First-principles data

When substitutional platinum on the manganese site in AlMn (Pm-3m, #221) (25% Pt substitution) is calculated with DFT-LDA, the density of states within about 0.4 eV of the Fermi level is 0.745 states/eV per atom, the spin polarisation near the Fermi level is -64.19 %, the net spin moment of the cell is 4.396 μB and the largest spin moment on one atom is 1.462 μB.
When TiTe<sub>4</sub> (P4/mcc, #124) is calculated with DFT (r2SCAN), the calculated band gap is 0.00 eV.
When a neutral Fe vacancy in K2TiFeO6 (P4mm) (40-atom cell) is calculated with DFT (PBEsol), the density of states within about 0.4 eV of the Fermi level is 0.290 states/eV per atom, the spin polarisation near the Fermi level is 28.33 %, the net spin moment of the cell is 5.11 μB and the largest spin moment on one atom is 1.968 μB.
When the (0001) face of Al<sub>3</sub>Rh (P6<sub>3</sub>/mmc, #194) (7.7 Å slab) is calculated with r2SCAN+rVV10, the work function is 3.74 eV.
When a neutral vacant boron site (3-fold site) in Mn<sub>2</sub>MoB<sub>4</sub> (Immm, #71) (supercell of 35 atoms) is calculated with DFT (PBEsol), the density of states within about 0.4 eV of the Fermi level is 0.433 states/eV per atom, the spin polarisation near the Fermi level is -7.35 %, the net spin moment of the cell is 18.3 μB and the largest spin moment on one atom is 1.904 μB.
When HfTaV$_2$S$_8$ (No. 10) is calculated with HLE17, the net moment is 0.25 μB per atom.
When RbNaCdO2 (C2/c) is calculated with SCAN+rVV10, the energy of formation is -1.38 eV per atom.
We ran DFT-LDA on the (100) face of MoV<sub>8</sub> (I4/mmm, #139) (13.4 Å slab) and found that its work function is 4.02 eV.
When substitutional phosphorus on the sulfur site (next to 3 Mo) in MoTaSSe<sub>3</sub> (P3m1, #156) (1-in-6 replacement) is calculated with r2SCAN+D3(BJ), the substitution energy is 1.70 eV.
We ran DFT (r2SCAN) on substitutional manganese on the copper site in stannite SnCdCu<sub>2</sub>Se<sub>4</sub> (I-42m, #121) (6.25% Mn substitution) (remark: doubtful: the moment doesn't fit the electron count, so bands are partly filled on this k-mesh) and found that its net spin moment of the cell is 4.753 μB and its largest spin moment on one atom is 4.377 μB.
We ran hybrid DFT (HSE06) on the (11-20) face of AgSr<sub>2</sub>O<sub>2</sub>Br (R-3m, #166) (8.0 Å slab) and found that its ionization potential is 4.85 eV.
When Al<sub>3</sub>NiCa<sub>3</sub>Si<sub>2</sub> (P-62m, #189) is calculated with DFT (r2SCAN), the calculated band gap is 0.00 eV.
When a (11-20)-oriented slab of IrB (around 14 angstroms thick, outermost iridium swapped out for nickel) is calculated with HISS, the density of states within about 0.2 eV of the Fermi level is 0.185 states/eV per atom.
We ran r2SCAN+SOC on ZnCaAs (C2/m, #12) (remark: doubtful: it includes the strain energy of another functional's geometry) and found that its energy of formation is -0.90 eV per atom.
We ran DFT (r2SCAN) on substitutional oxygen on the nitrogen site (site 5 of 5) in Zr<sub>2</sub>Hf<sub>6</sub>CN<sub>7</sub> (Pmmm, #47) (1-in-14 replacement) and found that its substitution energy is -1.02 eV.
When Ni<sub>2</sub>PtPdFe<sub>3</sub> (P-1, #2) is calculated with DFT (PBEsol), the density is 11.38 g/cm³, the mean distance to the nearest neighbour is 2.523 Å, the lattice constant a is 4.506 Å, the lattice constant b is 6.765 Å, the lattice constant c is 6.854 Å and the mean distance from Pt to its 12 nearest neighbours is 2.593 Å.
When Ti<sub>5</sub>O (C2/c, #15) is calculated with MACE-MPA-0 (machine-learned potential), the bulk modulus is 130 GPa.
When substitutional erbium on the lanthanum site in tetragonal VLaO<sub>4</sub> (1-in-6 replacement) is calculated with LDA+U+SOC (remark: doubtful), the net spin moment of the cell is 2.765 μB, the largest spin moment on one atom is 2.727 μB and the largest orbital moment on one atom, in size is 3.069 μB.
When substitutional vanadium on the zinc site in stannite-type ZnCu<sub>2</sub>SiTe<sub>4</sub> (1-in-5 replacement) is calculated with r2SCAN+D3(BJ)-ATM (remark: doubtful: the run may have ended in a false, metastable or unconverged electronic or spin state), the calculated gap between filled and empty levels is 0.000 eV.
We ran hybrid DFT (HSE06) on the (110) face of Al<sub>4</sub>InIr<sub>5</sub> (P4/mmm, #123) (8.4 Å slab) and found that its density of states within about 0.2 eV of the Fermi level is 0.346 states/eV per atom.
We ran OFR2 on AlFeCrW (F-43m, #216) and found that its density of states within about 0.2 eV of the Fermi level is 0.817 states/eV per atom, its mean Fermi velocity is 2.005 10⁵ m/s, its spin polarisation near the Fermi level is -88.77 % and its largest spin moment on one atom is 0.799 μB.
We ran DFT (r2SCAN) on the (100) face of CrInScF<sub>6</sub> (C2, #5) (5.8 Å slab) and found that its net moment is 0.44 μB per atom.
We ran rVV10 on GeBiTe<sub>3</sub> (P2<sub>1</sub>/m, #11) and found that its volume is 32.8 Å³ per atom.
When a neutral O interstitial in Pd2CuAl3 (P-3m1) (36-atom cell) is calculated with N12, the density of states within about 0.4 eV of the Fermi level is 0.238 states/eV per atom.